Computed values

We ran r²SCAN on interstitial H in amorphous In2O3 (in cells of 150 atoms) (remark: a learned potential made the glass; not checked against measurements; some of its traps are shallow in r2SCAN, and may ionise in a larger cell) and found that its standard deviation among sites of the energy of the hydroxyl form with two neighbouring trapped electrons minus that of the hydride form in the -1 charge state is 0.64 eV.